Computed values

We ran vdW-DF-cx on trigonal GeSiTe3 (P-31m) and found that its magnetic moment is 0.00 μB per atom.